compound	symmetry	case	theory	remark	integrated spin magnetization in the atom's Voronoi volume [electrons]
diamond cubic Si	Fd-3m, No. 227	niobium interstitial defect (Nb(i)), charge +2, spin 3/2, about Td symmetry, nucleus: Si with 4 Si at 2.34 to 2.36 Å, 4.83 Å from the atom with the most spin, mean of 4 alike	DD-PBE0 on HSE06 geometries	sensitive to the k-mesh	0.032
ordered Hf0.5Zr0.5O2	Pc, No. 7	oxygen–zirconium divacancy (Va(O)–Va(Zr)), polar orthorhombic phase, Hf and Zr in alternate (001) planes, charge -3, spin 1/2, on the O site with 1 Hf and 2 Zr at a mean 2.11 Å, about C1 symmetry, nucleus: Hf with 7 O at 2.04 to 2.25 Å, 6.07 Å from the atom with the most spin	r²SCAN on HSE06 geometries	-	0.002
4H-SiC	P63mc, No. 186	arsenic-nitrogen pair (As(Si)–N(i)), 4H polytype, charge +1, spin 1/2, on the quasi-cubic site of Si, about C1 symmetry, nucleus: C with 1 N at 1.35 Å, 1 Si at 1.80 Å and 1 As at 1.84 Å, with the most spin	r²SCAN on HSE06 geometries	-	0.671
HfO2	Pca21	N on O's site, charge +2, spin 1/2, on the O site with 3 Hf at a mean 2.10 Å, about C1 symmetry, nucleus: Hf with 7 O at 2.03 to 2.42 Å, 3.22 Å from the atom with the most spin	r²SCAN on HSE06 geometries	the electron may be partly the host's own	0.008
beta-Si3N4	P63/m	B on Si's site next to P on Si's site, charge -1, spin 1/2, about C1 symmetry, nucleus: Si with 4 N at 1.75 to 1.79 Å, 2.52 Å from the atom with the most spin	r²SCAN on HSE06 geometries	this charge is never the stable one	0.128
zinc-blende InP	F-43m	vacancy of In next to a vacancy of P, charge +1, spin 1/2, about Cs symmetry, nucleus: In with 4 P at 2.54 to 2.57 Å, 2.56 Å from the atom with the most spin	PBEsol on HSE06 geometries	-	0.004
rutile SnO2	P42/mnm, No. 136	gallium-for-tin substitution (Ga(Sn)), charge 0, spin 1/2, about C2v symmetry, nucleus: Sn with 6 O at 2.05 to 2.08 Å, 4.19 Å from the atom with the most spin, mean of 4 alike	PBEsol on HSE06 geometries	-	-0.001
α-quartz SiO2	P3221	C on Si's site, charge +1, spin 1/2, about C1 symmetry, nucleus: Si with 4 O at 1.61 to 1.62 Å, 3.49 Å from the atom with the most spin	DD-PBE0 on HSE06 geometries	-	0.000